With PBEsol on rescaled r²SCAN geometries (VASP), we obtain for Se_Si at the (0001) I3 (T2) stacking fault in Si in #194 (q = 0, with respect to the same defect in the bulk) (remark: not checked against measurements) an E_seg (hexagonal stacking, 1.2 Å from the fault midplane) of 0.089 eV and a site energy at 2.0 Å from the fault center (cubic stacking) of -0.017 eV.